hydroxylated hexagonal La2O3(0001) at a coverage of 10.0 OH per nm², reaction O-H* + ZrCl4 → O-ZrCl3* + HCl (first ligand exchange), 1.20 nm² surface cell by rev-vdW-DF2//r2SCAN+rVV10 (remark: not checked against measurements; a more strongly bound state lies off this path; other bonds change too) -> E_ads before reaction (negative = bound) -3.22 eV
a shorted capacitor of polar (Pca21) Hf0.5Zr0.5O2 (001) between W(110) electrodes, 8 cation planes thick, ordered alloy, bcc W strained to fit the film, abrupt single-domain model, polarization counted from cubic fluorite, with Ta in place of all the outermost cations and 1/2 O added for each outermost cation at its top interface by r2SCAN+rVV10 (remark: not checked against measurements; such voltages were far off in lab checks, mostly with the wrong sign) -> V_built-in (top-electrode minus bottom-electrode electron barrier, zero electric displacement) -0.10 V
perovskite PbTiO3, (111) film at +2% biaxial strain, space group Cm, pseudocubic axes a ≤ b ≤ c by PBEsol (remark: the same calculation in r2SCAN+rVV10 missed its lab check; the cell is polar, so this may be a frozen ferroelectric's response; r2SCAN+rVV10 missed a lab check of how strain shifts anatase's soft mode) -> soft-mode wavenumber along a 56 cm⁻¹, ω_soft (E ∥ b) 56 cm⁻¹, soft-mode frequency along the c axis 79 cm⁻¹, relative weight of the soft mode in the phonon part of the permittivity (E ∥ a) 0.58, soft-mode fraction of the ionic dielectric tensor component ε_ion,bb 0.58, Δε_soft/ε_ion along c 0.51
amorphous Ga-Zn oxide (Ga:Zn = 2:1), O atom (bonded to 3 Ga; 2.55 Å from the defect) at an O vacancy (charge 0; the missing O was bonded to 2 Ga and 1 Zn; nearest metals Ga at 1.6 Å, Zn at 1.8 Å, Ga at 2.3 Å, Ga at 2.5 Å and Zn at 3.4 Å) by r2SCAN (remark: not checked against measurements; a learned potential made the glass; with the core hole its sign may differ) -> O 1s binding energy shift without final-state effects, relative to the O average in the defect-free film 0.48 eV, defect-induced initial-state shift in the O 1s binding energy of the same atom 0.00 eV
formation of MoO(OH)Br2F from MoO2Br2 and HF via gas-phase addition by CCSD(T)//ωB97X-D3(BJ) (remark: not checked against measurements; its basis overbinds saddles with such heavy atoms, so the barrier is probably too low) -> Δ‡H at 298 K (singlet PES, referenced to separated reactants) 67.4 kJ/mol
surface reaction SiH4_ad → SiH3_ad + H_ad on Si-terminated WSi2(112) (tetragonal phase) in the presence of 16.9 coadsorbed F per nm², surface cell area 1.24 nm² by harmonic transition-state theory on RPBE//rev-vdW-DF2 (remark: the surface itself rearranges; the layer has a lower arrangement that the search missed; the layer rearranges into a higher form than its reference, and a lower one may exist; may include a further rebuilding of the surface; the reactant is unbound in this method, so this means little) -> log10 k_f(200 °C) in s⁻¹ -14.1, log10 k_f(300 °C) in s⁻¹ -9.8, log10 k_f(400 °C) in s⁻¹ -6.8
a single Zr adatom on Au(111) by PBEsol (remark: the same calculation in r2SCAN+rVV10 missed its lab check on barriers; the adatom is metastable, as it's lower once it enters or rearranges the surface) -> ΔE_hop, easy direction 0.086 eV, surface exchange barrier 0.368 eV
gaseous Hf(NMe2)3(O2CH), name: tris(dimethylamido)(formato)hafnium by G0W0@ωB97X-D3(BJ)//ωB97X-D3(BJ) (remark: not checked against measurements) -> electron binding energy of occupied level 19, numbered downward from the highest with degenerate levels taken together 20.2 eV, electron binding energy of occupied level 20, numbered downward from the highest with degenerate levels taken together 22.7 eV, electron binding energy of occupied level 21, numbered downward from the highest with degenerate levels taken together 26.9 eV, electron binding energy of occupied level 22, numbered downward from the highest with degenerate levels taken together 30.4 eV, electron binding energy of occupied level 23, numbered downward from the highest with degenerate levels taken together 33.4 eV
GaEt3 adsorbed on bare θ-TaN(0001), ending in Ta, coverage 1.12 per nm², reacted: split into GaC4H10 (on Ta), C2H4 (on Ta) and H (on Ta), 1 Ga-C and 1 C-H bonds opened by r2SCAN+rVV10 (remark: this method missed its lab check; the surface is metastable, as it has a lower form; other products may be lower) -> reaction energy for chemisorption from the gas, with reaction at the surface (negative = exothermic) -5.86 eV
hexagonal vanadium aluminum carbide (space group P6_3/mmc), osmium on the vanadium site (Os_V) by RPBE on r2SCAN geometries (remark: not checked against measurements) -> defect formation energy of dissolved Os, chemical potentials fixed by bulk Os and bulk V 1.37 eV
transition state of the gas-phase ligand exchange Pt(CH3)2(cod) + SiCl4 → Pt(CH3)(cod)Cl + SiCl3CH3, singlet path; cod: 1,5-cyclooctadiene by ωB97X-D3(BJ) -> absolute frequency of the imaginary mode 85 cm⁻¹, net Hirshfeld charge on the first reactant moiety 0.58 e
4H-silicon carbide, germanium on the silicon site adjacent to vanadium on the silicon site, 4H polytype, charge 0, spin 1/2, on the hexagonal site of Si and the quasi-cubic site of Si, about Cs symmetry, nucleus: Si with 4 C at 1.86 to 1.89 Å, 3.13 Å from the atom with the most spin, mean of 2 alike by DD-PBE0 on HSE06 geometries (remark: the isotropic part lacks core polarization) -> isotropic hyperfine constant a(²⁹Si) -25.4 MHz, axial spin-dipolar term b of the ²⁹Si A-tensor (A∥ = a_iso + 2b) -1.69 MHz
polar Pca2₁ phase of Hf0.5Zr0.5O2 with 6.25 cat.% Sc and 6.25 cat.% P, stress-free, one Hf14Zr14Sc2P2O64 SQS, monodomain, 1 = long axis, 3 = polarization direction with fluorite as the nonpolar reference by LDA (remark: not checked against measurements; linear only in small strains) -> e31 piezoelectric coefficient -0.48 C/m², e32 piezoelectric coefficient -1.35 C/m², e15 piezoelectric coefficient 0.19 C/m², e24 piezoelectric coefficient 0.81 C/m²
an extra Ti atom in amorphous Al3O3N, charge +3, Fermi level at mid-gap, mean over cells' lowest sites by r2SCAN+rVV10 on r2SCAN geometries (remark: not checked against measurements; a learned potential made the glass; the glass settled further in some cells) -> solution energy referenced to bulk Ti -0.24 eV, solution energy referenced to the isolated Ti atom -5.12 eV
amorphous Ga-Zn oxide (Ga:Zn = 5:1), Ga atom (neighbours O at 1.85, 1.86 and 1.88 Å; H at 1.55 Å; nearest metal Zn at 2.98 Å; 1.55 Å from the defect) at interstitial H (charge -1; as H on metal; nearest metals Ga at 1.5 Å, Zn at 2.0 Å, Ga at 3.0 Å, Ga at 3.3 Å and Ga at 3.3 Å) by LAK on r2SCAN geometries (remark: such values missed their lab check; a learned potential made the glass; usually not the lowest form at this charge; includes a lasting rearrangement of the glass) -> NQCC C_Q for Ga-71 -24.3 MHz, η_Q 0.26
solid Cr(C9H10S)(CO)3 (C9H10S has SMILES CC1SCc2ccccc21), molecules packed in space group P21, Z(primitive) = 2 by rev-vdW-DF2 (remark: this method missed its lab check on differences between like compounds; probably too high, as the crystal has no thermal expansion or disorder) -> ΔS_subl (T = 298 K, P = 1 bar) 221 J/(mol K)